Computed values

Q: What does HSE06 hybrid DFT give for Cr_{Zr} in ordered Hf0.5Zr0.5O2 (Cmmm)?
A: The minimum Cr–O interatomic distance in charge state -1 is 2.04 Å, the Cr displacement from the ideal lattice site, charge state -1 is 0.01 Å, the minimum Cr–O interatomic distance in charge state -2 is 2.13 Å and the Cr displacement from the ideal lattice site, charge state -2 is 0.00 Å.